[HSE06 on r2SCAN geometries] amorphous phase of In-Ga-Zn-O with 2:3:1 cation stoichiometry, O atom (bonded to 1 In, 1 Ga and 1 Zn; 3.42 Å from the defect) at interstitial H (charge -1; as H on metal; nearest metals Ga at 1.7 Å, Zn at 1.7 Å, Ga at 2.5 Å, In at 3.5 Å and In at 3.6 Å) (remark: such values missed their lab check; a learned potential made the glass; usually not the lowest form at this charge; includes a lasting rearrangement of the glass): ¹⁷O NMR quadrupolar coupling parameter C_Q = 5.91 MHz
[PBEsol on HSE06 geometries] 4H-SiC, niobium replacing silicon (NbSi), 4H polytype, charge 0, spin 1/2, on the quasi-cubic site of Si, about C1 symmetry, nucleus: Si with 4 C at 1.85 to 1.89 Å, 3.11 Å from the atom with the most spin (remark: not fully relaxed): net spin within the atom's Voronoi cell = 0.015 electrons
[HSE06 on r2SCAN geometries] GaSb (F-43m) with Si on 6.25% of the Sb sites (1.1×10²¹ cm⁻³), periodic array of neutral dopants, at the undoped r2SCAN+rVV10 lattice, no spin-orbit coupling (remark: not checked against measurements): E_VBM − E_F of the pure host at equal hole concentration with a homogeneous compensating background charge = 0.388 eV
[DFT-HSE06] monoclinic HfO₂ (P2₁/c), lanthanum–lithium defect pair (La_Hf–Liᵢ), lowest formation energy configuration for each q (remark: not checked against measurements): charge-state transition level (+1/+2) referenced to the VBM = 0.16 eV, pressure dependence of the (+2/+1) level above E_V, d(E_T − E_V)/dP = 30 meV/GPa, d[E_C − ε(+2/+1)]/dP = -30 meV/GPa
[transition-state theory on r2SCAN+rVV10] glassy Ta₃N₅, reaction Ta-N + NH3 → Ta-NH2 + H-N of one molecule with one Ta-N bond, one typical reaction site, bond length 2.04 Å, first shell of the attacked Ta: 6 N, of the leaving N: 4 Ta at 99°, 112° and 127° to the bond (remark: not checked against measurements; a learned potential made the glass; other bonds change too; may be several orders of magnitude too high; the search is unsure in glasses with a metal; the attacked bond doesn't fully break; no tunnelling or back reaction): reaction rate per bond at 25 °C in equilibrium with a gas reservoir at 1 bar (log10 of the value in s⁻¹) = -42.5
[ωB97M(2) with measured sublimation enthalpies] reaction MoCp(CO)2(NO)(g) + 4 H2(g) → Mo(s) + HCN(g) + 3 CO(g) + 3 CH4(g) (remark: the same calculation in ωB97M-V missed its lab check): Δ_rH(298 K) = -1.90 eV
[ωB97X-D3(BJ)] gaseous MnCp(CO)2(OH2)⁺, doublet, cation of: aquadicarbonyl(cyclopentadienyl)manganese: θ(Cp-Mn-O) = 126 deg
[G0W0@ωB97X-D3(BJ)//ωB97X-D3(BJ)] gaseous B(CH2tBu)Cl2, name: dichloro(neopentyl)borane: ionization energy of occupied level 7, counted from the highest, degenerate levels grouped = 13.3 eV, ionization energy of occupied level 8, counted from the highest, degenerate levels grouped = 14.0 eV, ionization energy of occupied level 9, counted from the highest, degenerate levels grouped = 14.4 eV, ionization energy of occupied level 10, counted from the highest, degenerate levels grouped = 14.9 eV, ionization energy of occupied level 11, counted from the highest, degenerate levels grouped = 15.4 eV, ionization energy of occupied level 12, counted from the highest, degenerate levels grouped = 15.9 eV
[DFT-r2SCAN] non-crystalline Ga₂O₃, O atom (bonded to 3 Ga; 2.79 Å from the defect) at an O vacancy (charge +2; the missing O was bonded to 3 Ga; nearest metals Ga at 1.9 Å, Ga at 2.2 Å, Ga at 2.9 Å, Ga at 3.0 Å and Ga at 3.2 Å) (remark: such values missed their lab check; a learned potential made the glass; includes a lasting rearrangement of the glass): ¹⁷O NMR quadrupolar coupling parameter C_Q = 5.26 MHz, quadrupole asymmetry parameter η = 0.27
[r2SCAN+rVV10] ZB GaN containing 4.17% strontium and 4.17% silicon (cation basis), unstressed, disorder represented by a single Ga₄₄Sr₂Si₂N₄₈ quasirandom cell (remark: not checked against measurements): energy relative to the wurtzite phase = 32.9 meV per formula unit
[DD-r2SCAN] corundum (Al₂O₃), tantalum replacing aluminum (TaAl), total magnetic moment 1 μB for q = +1 and 2 μB for q = 0 (remark: such values missed their lab check): vertical emission energy for radiative capture of an electron by the defect in charge state +1 = 2.44 eV, vertical absorption energy for exciting an electron from the defect at charge 0 to the conduction band = 4.91 eV, vertical emission energy for radiative capture of a hole by the defect in charge state 0 = 5.24 eV, vertical absorption energy for exciting a valence band electron to the defect at charge +1 = 7.71 eV
[DFT-r2SCAN] amorphous Ga-Zn oxide (Ga:Zn = 2:1), Ga atom (bonded to 4 O at 1.81 to 1.88 Å), defect-free, quenched sample 7 (remark: such values missed their lab check; a learned potential made the glass): ⁷¹Ga NMR quadrupolar coupling parameter C_Q = 8.0 MHz, quadrupole asymmetry parameter η = 0.88
[DFT-PBEsol] diffusion of the pair of substitutional Ru and a vacancy on Si sites along the (112)[1-10] symmetric tilt grain boundary in C11b WSi2 (remark: not checked against measurements): migration energy along [11̄0] = 2.38 eV, migration energy along [111̄] = 2.57 eV, excess migration barrier over bulk for the easiest direction = 1.45 eV, migration barrier in the easiest direction minus the bulk's, plus the segregation energy = -1.30 eV
[DFT-PBEsol] Mg substituting for Al at the Σ3 (111)[1-10] symmetric tilt grain boundary in CsCl-type RuAl, one solute atom per 0.62 nm² (remark: not checked against measurements; the fracture surfaces are metastable): solute-induced change in the work of separation per solute atom in the Rice-Wang model, lowest-energy site on either fracture surface (negative = embrittling) = -0.53 eV
[r2SCAN+rVV10] fully passivated Ge(100)-2×1 with one SH on each dimer atom along one side of the row and one H on each along the other, band of the torsion of SH bonded to Ge (one mode per cell) at the reacting site after the step S-H* + SiMe3(NMe2) → S-SiMe3* + HNMe2, in-plane cell area of 1.3 nm² (remark: the product may have lower forms): harmonic vibrational wavenumber ν̃ = 346 1/cm, harmonic wavenumber after deuteration (H → D) = 248 1/cm
[r2SCAN+rVV10] one Y atom on free-standing monolayer 1T-TiS2 with one S vacancy in the upper face, at the transition state for passing through: z (mid-plane of the sheet = 0) = -1.83 Å, net atomic charge of Y from Bader analysis = 2.01 e, Y magnetic moment (Hirshfeld) = 0.04 Bohr magnetons, net magnetic moment (spin) = 4.98 Bohr magnetons, minimum Y–S distance = 2.49 Å, minimum Y–Ti distance = 3.58 Å
[RPBE//r2SCAN+rVV10] initially adsorbate-free p(2×2) buckled-dimer Si₀.₅Ge₀.₅(100), bearing 9.8 adsorbed Br atoms per nm², reaction Br(g) → Br(surface), surface area of 1.23 nm² per cell (remark: r2SCAN+rVV10 missed its lab check on metals; a rebuilt layer, which a real surface needn't reach; one random arrangement of the alloy): mean ΔE_rxn from zero up to this coverage = -2.40 eV
[transition-state theory with Eckart tunneling on ωB97M-V//ωB97X-D3(BJ)] gas-phase ligand-exchange reaction Ga(CH₃)₃ + SiCl(CH₃)₃ → Ga(CH₃)₂Cl + Si(CH₃)₄ (remark: not checked against measurements): common logarithm of the limiting high-pressure reaction probability per collision at 100 °C = -24.0, common logarithm of the limiting high-pressure reaction probability per collision at 200 °C = -20.2, common logarithm of the limiting high-pressure reaction probability per collision at 300 °C = -17.7, common logarithm of the limiting high-pressure reaction probability per collision at 400 °C = -15.9
[HSE06 on r2SCAN geometries] amorphous Ge₂As₃Se₅ with one added Co atom, net charge +3, Fermi energy at midgap, cell average over ground-state sites (remark: not checked against measurements; a learned potential made the glass; an electronic state is unsure; the guest binds to a flaw of the glass in some cells; charge or spin leaves the guest in some cells): solution energy relative to an isolated Co atom = -1.35 eV
[DFT-r2SCAN] BN (F4̄3m), mode I cleavage on (100), interlayer spacing 0.90 Å at the cut, B termination on one face and N on the other: normal traction T_n at rigid opening δ = 0.15 Å = 86.7 GPa, normal traction T_n at rigid opening δ = 0.3 Å = 145.5 GPa, normal traction T_n at rigid opening δ = 0.45 Å = 178.3 GPa, normal traction T_n at rigid opening δ = 0.55 Å = 187.9 GPa, normal traction T_n at rigid opening δ = 0.6 Å = 184.4 GPa, normal traction T_n at rigid opening δ = 0.8 Å = 142.5 GPa
[PBEsol ΔSCF on r2SCAN+rVV10 geometries] α-cristobalite SiO2(101) with 2.4 OSiMe3 and 2.4 OH per nm², S atom (in Cl2OS; bonded to O and 2 Cl, and to C of the surface) of reacted SOCl2 (turned into CH3Cl2OS (with CH3 from the slab, on Si)), coverage 0.61 per nm² (remark: not checked against measurements; one of several forms of this termination; other products may be lower; less sure, as electrons probably drifted into a level that the hole pulls down): S 2p3/2 binding energy shift vs. gaseous SOCl₂ (reference S bonded to O and 2 Cl) = -2.68 eV
[r2SCAN on HSE06 geometries] tetragonal TiSrO₃, technetium replacing titanium (TcTi), charge -1, spin 1, about C2h symmetry, nucleus: Ti with 6 O at 1.87 to 2.00 Å, 3.88 Å from the atom with the most spin, mean of 2 alike (remark: not checked against measurements; some of the distortion may be the host's own): C_Q(⁴⁷Ti) = -12.8 MHz
[RPBE ΔSCF on r2SCAN+rVV10 geometries] clean W(110), Si atom (bonded to 2 H, and to 3 W of the surface) of intact adsorbed Si2H6, areal coverage of 0.88 per square nanometer (remark: its lab check passed, but had no case like this; partly dissociated, with a bond stretched by over 18%; at best metastable, as a reacted form is lower): binding energy of the Si 2p3/2 photoemission line (zero at the Fermi level, calibrated using one measured line) = 99.97 eV
[r2SCAN-D4//ωB97X-D3(BJ)] product complex of the gas-phase ligand exchange Ti(CH3)CpCl2 + Al(CH3)3 → Ti(CH3)2CpCl + Al(CH3)2Cl, calculated as a singlet (remark: not checked against measurements): relative enthalpy at 298 K (vs. separated reactants) = -54.2 kJ/mol
[HSE06 ΔSCF on r2SCAN+rVV10 geometries] hydroxylated wurtzite ZnO(0001) (5.6 bridging OH/nm²), surface Zn atom (bonded to 4 O; 1.3 Å below the adsorbate-free surface's top heavy atom; one of 4 alike) beside intact adsorbed SiF4, areal coverage of 0.92 per square nanometer (remark: its lab check passed, but had no case like this; the slab has an unscreened polarization field; the slab's own field lowers the top's lines by roughly 0.2 eV against the substrate's; a bond of the surface opens): ΔBE(Zn 2p3/2) vs. the substrate peak = 0.44 eV
[DFT-PBEsol] Zn/Si co-doped rocksalt Al₀.₆₇Sc₀.₃₃N with 2.08% Zn and 2.08% Si on the cation sites, unstressed, disorder represented by a single Al₃₀Sc₁₆SiZnN₄₈ quasirandom cell (remark: not checked against measurements): a = 4.213 Å
[r2SCAN+rVV10] hydrogenated a-Si containing 10 atomic percent hydrogen (represented by H₁₂Si₁₀₈), reaction Si-H + NH3 → Si-NH2 + H2 of one molecule with one Si-H bond, for a typical Si–H bond of 1.5 Å, d(Si–H) = 1.50 Å and d(Si–Si) = 2.30, 2.32, 2.32 Å at the attacked Si, departing H coordinated to 1 Si (remark: a learned potential made the glass; some cells of the glass have a lower form; the highest of 2 saddles): ΔZPE‡ relative to the separated gas molecule and glass host = 0.02 eV
[r2SCAN on HSE06 geometries] w-AlN, antimony replacing nitrogen (SbN), charge +3, spin 3/2, about C3v symmetry, nucleus: N with 4 Al at 1.82 to 1.91 Å, 3.42 Å from the atom with the most spin, mean of 3 alike (remark: the ground state is unsure; in a test radical the isotropic part was over 25% off the all-electron value): ¹⁴N isotropic hyperfine coupling constant = 2.45 MHz, axial part b of the ¹⁴N hyperfine interaction (A∥ = a_iso + 2b) = 1.05 MHz
[DFT-HSE06] MgO (Fm-3m), Hg on Mg's site, charge -1, spin 1/2, about Oh symmetry, nucleus: Mg with 6 O at 2.10 to 2.13 Å, 2.97 Å from the atom with the most spin, mean of 12 alike (remark: the isotropic part lacks core polarization): ²⁵Mg HFC principal component A_ii (smallest in magnitude) = -1.20 MHz, ²⁵Mg principal hyperfine coupling constant of intermediate magnitude = -1.24 MHz, ²⁵Mg principal hyperfine coupling constant of largest magnitude = -1.56 MHz
[DFT-r2SCAN] amorphous phase of In-Ga-Zn-O with 1:1:2 cation stoichiometry, O atom (bonded to 1 In and 3 Zn; to 1 In and 2 Zn without the defect; 3.90 Å from the defect) at interstitial H (charge +1; as a hydroxyl; nearest metals Zn at 2.3 Å, Zn at 2.4 Å, Ga at 2.8 Å, Zn at 3.1 Å and Ga at 3.2 Å) (remark: such values missed their lab check; a learned potential made the glass): ¹⁷O NMR quadrupolar coupling parameter C_Q = 3.21 MHz, quadrupole asymmetry parameter η = 0.50
[PBEsol ΔSCF on r2SCAN+rVV10 geometries] clean C54-TiSi₂(001), C atom (in C5H5; bonded to H and 2 C, and to Ti of the surface; one of 5 alike) of reacted TiCp(NMe2)3 (split into C6H18N3Ti (on Si and Ti) and C5H5 (on Ti)), areal coverage of 0.64 per square nanometer (remark: not checked against measurements; the thin slab distorts; the surface is metastable, as it has a lower form; other products may be lower): core-level C 1s binding-energy shift (relative to C bonded to H, 2 C and Ti in gaseous TiCp(NMe2)3, after adding the adsorbate-free surface's work function) = -1.42 eV
[optB86b-vdW on r2SCAN geometries] TiN (Fm3̄m), Ir in solid solution, chemical potentials bounded by the elemental phases or spontaneous vacancy formation, competing compounds not considered (remark: not checked against measurements): Q_int (equilibrium, Ti-rich, from the most stable site) = 6.46 eV, Q_int (equilibrium, N-rich, from the most stable site) = 8.13 eV